DFT results

Mg$_3$HfO$_5$ [Pmn2$_1$, #31] was studied in r²SCAN, where its D$_{calc}$ equals 5.81 g/cc, its formation energy with respect to competing phases equals 57 meV per atom and its crystal binding energy relative to isolated atoms equals 6.05 eV per atom. Within r²SCAN+U, triclinic MoCoNi2O6 [P-1] is found to have a heat of formation of -1.49 eV per atom. Within r²SCAN with spin-orbit coupling, BiSb [C2/m] is found to have a r²SCAN bandgap E$_g$ with SOC of 0.00 eV. CaMg$_{15}$Si$_8$ [Pm, #6] was studied in r²SCAN, where its D$_{calc}$ equals 2.18 g/cc, its formation energy with respect to competing phases equals 81 meV per atom, its crystal binding energy relative to isolated atoms equals 2.87 eV per atom and its electronic density of states at the Fermi level N(E$_F$) equals 0.09 per eV per atom. Al2TiTe5 [C2/m] was studied in r²SCAN+rVV10 (remark: the magnetic order is undecided), where its largest atom-resolved magnetic moment equals 0.17 μ_B, its saturation magnetic polarisation J$_s$ equals 0.00 T, its abs(P(E$_F$)) equals 0.00 % and its FM stabilisation energy against the most favourable competing order equals -1 meV per magnetic atom. Ti4CO2 [R3m] was studied in r²SCAN+rVV10, where its D$_{calc}$ equals 5.08 g/cc, its formation energy with respect to competing phases equals 124 meV per atom, its crystal binding energy relative to isolated atoms equals 6.63 eV per atom and its electronic density of states at the Fermi level N(E$_F$) equals 0.42 per eV per atom. ZrNbN$_3$ [R3c, #161] was studied in HSE06, where its calculated band-gap energy equals 2.42 eV. Within r²SCAN+U, the (001) facet of CaZn$_3$Fe$_8$O$_{16}$ [I$\bar{4}$2d, #122] is found to have a VBM depth below vacuum of 5.46 eV. Within DFT (HSE06), LiCuO2 [R-3m] is found to have an energy gap E$_g$ of the HSE06 starting point for one-shot GW of 2.40 eV. Within r²SCAN+rVV10, MgTiTe [P3m1, #156] is found to have a D$_{calc}$ of 3.90 g/cc, a formation energy with respect to competing phases of 109 meV per atom, a crystal binding energy relative to isolated atoms of 3.66 eV per atom and an electronic density of states at the Fermi level N(E$_F$) of 0.27 per eV per atom. Within r²SCAN, FeZnGa [C2/m] is found to have a largest atom-resolved magnetic moment of 2.65 μ_B, a saturation magnetic polarisation J$_s$ of 0.00 T, an abs(P(E$_F$)) of 0.00 % and a FM stabilisation energy against the most favourable competing order of -86.6 meV per magnetic atom. Within r²SCAN+rVV10, SbPS4 [P21] is found to have a magnetic moment of 0.00 μ_B/atom. Sr3ZrO5 [P21] was studied in r²SCAN, where its magnetic moment equals 0.00 μ_B/atom. Tl$_2$Ba$_2$GeSe$_5$ [I4/mcm, #140] was studied in r²SCAN, where its average volume per atom equals 30.8 Å3/atom. Within r²SCAN, La$_2$AlWN$_5$ [P2$_1$/c, #14] is found to have an average volume per atom of 15.3 Å3/atom. Within r²SCAN+rVV10, CoSbSe3 [Pnma] (no spin) is found to have a calculated smallest direct gap of 0.71 eV. Mo$_3$Bi [P$\bar{3}$m1, #164] was studied in r²SCAN+rVV10, where its D$_{calc}$ equals 10.19 g/cc, its formation energy with respect to competing phases equals 41 meV per atom, its crystal binding energy relative to isolated atoms equals 5.10 eV per atom and its electronic density of states at the Fermi level N(E$_F$) equals 0.50 per eV per atom. When Li2SiO3 (Cmc21) is measured, the density is 2.52 g/cm³ (298 K). Within r²SCAN, Li$_2$SiO$_3$ [Cmc2$_1$, #36] is found to have a D$_{calc}$ of 2.55 g/cc, a formation energy with respect to competing phases of -42 meV per atom and a crystal binding energy relative to isolated atoms of 5.44 eV per atom. Within r²SCAN, Ba2CaMnSe4 [Pnma] is found to have a calculated band-gap energy of 1.93 eV. SrMo$_2$O$_4$ [P4/mmm, #123] was studied in r²SCAN, where its D$_{calc}$ equals 6.57 g/cc, its formation energy with respect to competing phases equals 87 meV per atom, its crystal binding energy relative to isolated atoms equals 5.78 eV per atom and its electronic density of states at the Fermi level N(E$_F$) equals 0.43 per eV per atom. Within r²SCAN+rVV10, Sr$_4$As$_2$Te [I$\bar{4}$2d, #122] is found to have a shear modulus of elasticity of 25 GPa and a Young's modulus of elasticity of 62 GPa. Experimentally, Al2O3 (R-3c) has a mean surface energy of 1 J/m² (from equilibrium with liquid nickel, sessile drop). Within r²SCAN+rVV10, the (11$\bar{2}$3) facet of corundum (Al$_2$O$_3$) is found to have a specific surface energy of 2.40 J/m². In experiments on FeBr2 (phase not stated), the density is 4.636 g/cm³ (298 K, hexagonal crystals). FeBr$_2$ [Pnma, #62] was studied in r²SCAN+U+rVV10, where its D$_{calc}$ equals 4.75 g/cc. Within r²SCAN, CdGa6GeAs8 [Imm2] is found to have a heat of formation of -0.34 eV per atom.